With DFT (PBEsol), we obtain for Sc3RhPt3 (R-3) a c$_{33}$ of 261.0 GPa, a c$_{44}$ of 19.25 GPa and a VRH Poisson's ratio of 0.413.
Calculations on tetragonal Al$_3$Zn$_4$CuLa$_2$ (No. 115) with HISS yield a c$_{33}$ of 113.2 GPa, a c$_{44}$ of 54.13 GPa and a VRH Poisson's ratio of 0.248.
With DFT (PBEsol), we obtain for Zr10Ga6C (P-31m) a c$_{33}$ of 155.1 GPa, a c$_{44}$ of 67.96 GPa and a VRH Poisson's ratio of 0.272.
With HISS, we obtain for tetragonal Ag$_2$Rh$_4$Sc$_2$B (No. 139) a c$_{33}$ of 249.3 GPa, a c$_{44}$ of 63.90 GPa, a VRH Poisson's ratio of 0.331, a longitudinal acoustic velocity (polycrystalline average) of 5.290 km/s, a transverse wave speed c$_T$ in a polycrystalline solid of 2.660 km/s and a θ$_D$ from elastic constants of 362.2 K.